Computed values

| crystal | space group | method | remark | result |
|---|---|---|---|---|
| intermetallic Ti<sub>5</sub>Zn<sub>4</sub>Ga | P4/mmm | r2SCAN | - | Ga 4p orbital occupancy per atom 2.5; normalized first moment of the occupied Ga 4p projected density of states about E<sub>F</sub> -3.36 eV |
| FeNiMgLaO<sub>6</sub> | Pc | r2SCAN+U | - | bulk modulus B<sub>0</sub> 171 GPa |
| cesium protactinium iodide Cs<sub>2</sub>PaI<sub>8</sub> | C2/m | r2SCAN+rVV10 | - | normalized first moment of the occupied I 5p projected density of states about E<sub>F</sub> -2.55 eV |
| KAgTeBr6 | P312 | r2SCAN+rVV10 | - | energy above the ground-state hull 47 meV per atom; cohesive energy E<sub>c</sub> 2.46 eV/atom; mass density 4.07 g/cc; formation energy E<sub>f</sub> calculated with spin–orbit coupling (SOC) -0.730 eV/atom |
| calcium silver zirconium fluoride CaAg<sub>2</sub>ZrF<sub>8</sub> | Pmmm | r2SCAN | - | nearest-neighbour bond length d(Zr–F) 2.07 Å; nearest-neighbour bond length d(Ca–F) 2.29 Å; nearest-neighbour bond length d(Ag–F) 2.40 Å |
| barium scandium sulfide BaSc<sub>2</sub>S<sub>4</sub> | Pnma | r2SCAN shifted to the HSE06 gap | - | n<sub>a</sub>(589 nm) 2.62; refractive index n along [010] at λ = 589 nm 2.73; real part of the refractive index for E ∥ c at 589 nm 2.69 |
| intermetallic Mg<sub>2</sub>Ir<sub>2</sub>Al | P4/mbm | r2SCAN | - | CIELAB lightness 80; CIELAB red-green coordinate a* -5; b* coordinate in CIELAB colour space 8; CIELAB chroma 10 |
| Ba3Sr3Ag2In | P-62m | r2SCAN | - | Ba 5p orbital occupancy per atom 6.0; normalized first moment of the occupied Ba 5p projected density of states about E<sub>F</sub> -14.58 eV; Ag 4d orbital occupancy per atom 9.9; normalized first moment of the occupied Ag 4d projected density of states about E<sub>F</sub> -4.77 eV; In 5s orbital occupancy per atom 1.7; normalized first moment of the occupied In 5s projected density of states about E<sub>F</sub> -5.18 eV |
| scandium rhodium oxide Sc<sub>2</sub>Rh<sub>3</sub>O<sub>8</sub> | C2/m | HSE06 | - | calculated smallest direct gap 0.25 eV |
| intermetallic FeZn<sub>2</sub>Ga | I4/mmm | r2SCAN | - | average Bader volume of Fe 13.0 Å3; average Bader volume of Zn 13.0 Å3; average Bader volume of Ga 14.1 Å3 |
| cerium zinc germanide Ce<sub>2</sub>Zn<sub>6</sub>Ge<sub>3</sub> | P-62m | r2SCAN | - | average Bader volume of Ce 21.7 Å3; average Bader volume of Zn 16.0 Å3; average Bader volume of Ge 22.4 Å3 |
| intermetallic CrMn<sub>2</sub>Ir | P4/mmm | r2SCAN | metallic, and in good metals electrons carry most of the heat | K/μ 1.75; longitudinal sound velocity v<sub>L</sub> 5.10 km/s; v<sub>t</sub> 2.90 km/s; average acoustic velocity 3.23 km/s; Θ<sub>D</sub> 399 K; κ<sub>ph</sub>,min 1.0 W/(m K) |
| intermetallic BaAg | Pm-3m | r2SCAN | - | g(E<sub>F</sub>) 0.94 per eV per atom |
| rubidium yttrium protactinium selenide Rb<sub>4</sub>Y<sub>3</sub>PaSe<sub>8</sub> | R-3m | r2SCAN+rVV10 | - | μ_0M_s 0.044 T; spin polarization at the Fermi level 68 % |
| Y3InO | Ama2 | r2SCAN+rVV10 | - | bulk modulus B<sub>0</sub> 59 GPa |
| C6H5FN2O4 | Pc | r2SCAN+rVV10 | - | enthalpy of formation -0.6 eV/atom |